Simulation summary

| crystal | symmetry | system | theory | remark | result |
|---|---|---|---|---|---|
| TiTa2Nb3C3 | R3, No. 146 | - | r2SCAN+SOC | - | heat of formation -0.69 eV per atom |
| ZnIn3PTe3Se | P1, No. 1 | - | hybrid DFT (HSE06) | - | calculated energy band gap 1.53 eV |
| Ge5Si2C | P3m1, No. 156 | under uniaxial strain of -0.75% in the [11-20] direction | WC | - | D(E) averaged from about 0.2 eV below to about 0.2 eV above EF 0.088 states/eV per atom |
| RbAlO2 | I-42d, No. 122 | - | HSE06+BSE | - | 589 nm refractive index with excitonic contributions included 1.744 |
| Zn3HgSSeTe2 | Cm, No. 8 | - | PET-OMAD-S (machine-learned potential) | - | VRH shear modulus G 21.46 GPa; modulus of elasticity (Hill average) 56.85 GPa; highest Γ-point phonon frequency of the simulation cell 290.0 cm^-1; E_mix (ref. Hg4SSeTe2 and Zn4SSeTe2, both I-42m) 5.465 meV per atom; Hill-averaged Poisson ratio 0.324; aggregate compressional wave velocity VP 3.659 km s⁻¹ |
| MgSnSbBi | R3m, No. 160 | - | PET-OMat-S (machine-learned potential) | - | bulk modulus B 30 GPa |
| wurtzite MgS | P63mc, No. 186 | - | DFT (PBEsol) | - | mean phonon thermal conductivity κph at a temperature of 300 K 29.23 W/m-K; κ_lat ⊥ c at 300 K 28.79 W/m-K; κL,c(300 K) 30.11 W/m-K; orientation-averaged phonon thermal conductivity at 300 K for isotopically pure material 30.53 W/m-K |
| AgCu5 | P4/mmm, No. 123 | under uniaxial strain of -0.75% in the [110] direction | WC | doubtful: the k-mesh, or the interpolation on it, may be too coarse | strain energy per atom 0.629 meV per atom; uniaxial stress σ (positive in tension) -0.873 GPa |